Na3LiCl3I [R3m], biaxially strained by +2% in the (0001) plane; SevenNet-l3i5+D3(BJ) (machine-learned potential); V/N 23.3 Å³/atom
Chevrel-phase LiMo6Se8 [R-3], biaxially strained by -4.5% in the (0001) plane; GFN1-xTB (tight binding); V/N 19.4 Å³/atom
chalcopyrite CuInS2 [I-42d], uniaxial [110] strain of +1.5%, laterally clamped; PBEsol; strain energy per atom 1.358 meV per atom; uniaxial stress (tension positive) 1.710 GPa
titanium carbide (TiC) [Fm-3m], same cell size and shape as VC; LDA; B0 456 GPa [expt.: unstrained TiC (NaCl structure, Fm-3m): bulk modulus 242 GPa (from elastic constants)]
platinum silicide (Pt2Si3) [P63/mmc]; SevenNet-0 (machine-learned potential); V/N 16.3 Å³/atom
niobium tungsten titanium oxide (NbWTi2O8) [Pm]; RPBE (remark: doubtful: it includes the strain energy of another functional's geometry); ΔEf -2.59 eV atom⁻¹
chromium molybdenum oxide (Cr2MoO9) [P-3m1]; PBE; DOS within ~0.4 eV of EF 0.514 states/eV per atom; spin polarization around the Fermi energy -12.31 %; largest atomic spin magnetic moment 0.098 μB
GeSi2C2Sn [P3m1]; PBEsol; V/N 15.5 Å³/atom
In6GaTe6Se [R3m], +2% biaxial strain in (0001), no Poisson relaxation; PBE; DOS within ~0.4 eV of EF 0.416 states/eV per atom
Ga2BAs3 [P3m1], biaxially strained by -1% in the (0001) plane; PBE; (0001) out-of-plane strain 0.411 %
Ge2Sb2Te5 [Cm], +2% biaxial strain in the (001) plane; PBEsol (remark: doubtful); strain energy per atom 7.037 meV per atom
intermetallic TiNbW2Co8 [P3m1]; rSCAN; total magnetic moment per atom 1.02 Bohr magnetons per atom